DFT results

Formula & Symmetry & experiment & Functional & Remark & Net magnetic moment [μB per atom] \\
\hline
Sr2OSe & Pmmn & - & HSE06 & - & 0.00 \\
CaHf4O9 & C2/m & - & r2SCAN & - & 0.00 \\
La2GeSi2 & Cmcm & - & r2SCAN & - & 0.00 \\
CaCuF4 & I4/mcm & - & r²SCAN+U & - & 0.00 \\
Cu2Sb-type MnAlGe & - & saturation moment per atom = 0.567 μB (Cu2Sb type, spontaneous moment) & r²SCAN+rVV10 & - & 0.79 \\
ordered Ba0.5Ca0.5ZrO3 & I4mm & - & HSE06 & - & 0.00 \\
FeTiO3 & Cc & - & r²SCAN+U & - & 0.00 \\
Mg5CdS6 & C2/m & - & r2SCAN & - & 0.00 \\
WMo2O8 & P-3m1 & - & r²SCANh & - & 0.02 \\
MgAlCrS4 & Imma & - & r2SCAN & - & 0.00 \\
TbCoGa5 & P4/mmm & - & r2SCAN & 4f moments left out & 0.00 \\
CaLaMnWO6 & Pc & - & r²SCAN+U & - & 0.00 \\
Ca3Cu6Zn2 & Im-3m & - & r2SCAN & - & 0.00 \\
CuAlSnSe4 & I-4 & - & HSE06 & - & 0.00 \\
Sc6GeS3 & C2/m & - & r2SCAN & - & 0.00 \\
Ni2Bi3 & R-3c & - & r2SCAN & - & 0.00 \\